TaNbMo2 in Fm-3m / PBEsol / C44: 67.71 GPa / free-carrier plasma energy averaged over all directions: 8.259 eV / ρ × λ (directional average): 6.489 10⁻¹⁶ Ω m² / Poisson's ratio (Voigt–Reuss–Hill average): 0.338 / longitudinal wave velocity of the polycrystalline aggregate: 5.493 km/s / transverse elastic wave velocity in the polycrystal: 2.717 km/s
Ru4 Sc3 Ti1 in Im-3m / PET-OMAD-S (machine-learned potential) / average volume per atom: 15 Å³ per atom